Calculated properties

compound, space group, system, experiment, method, result
cubic BTO, -, -, "band gap 3.41 eV (thermal gap from high-temperature equilibrium conductivity (above 600 C), conductivity minimum vs PO2)", HSE06, calculated band gap 3.26 eV
YCuO3, "Pnma, #62", -, -, HSE06, energy of formation -2.06 eV per atom
LaYO3 (lanthanum yttrium oxide), "C2/m, #12", -, -, PBEsol, density 6.231 g/cm³; mean distance to the nearest neighbour 2.287 Å; lattice constant a 13.44 Å; lattice constant b 3.814 Å; lattice constant c 6.499 Å; β of the conventional cell 118.0 °
Ba3SrPt3, "R-3, #148", "Sr_i[0] center, supercell size: 28 atoms", -, vdW-DF3-opt1, density of states within about 0.4 eV of the Fermi level 0.495 states/eV per atom
PtAuAg2, "Pmm2, #25", -, -, MACE-MPA-0 (machine-learned potential), lowest optical phonon at the zone centre (negative if imaginary) 62.75 cm⁻¹
ScAgSnS4, "Imma, #74", -, -, r2SCAN, lattice constant a 7.580 Å; lattice constant b 7.641 Å; lattice constant c 10.77 Å
RbNaHg2Br6(11-20) surface, "R-3, #148", 10.7 Å thick, -, PBEsol, ionization potential 6.72 eV
Pt5Au(1 1 0) surface, "P4/mmm, #123", 5.9 Å thick, -, PET-OMAD-S (machine-learned potential), surface energy 1.92 J/m²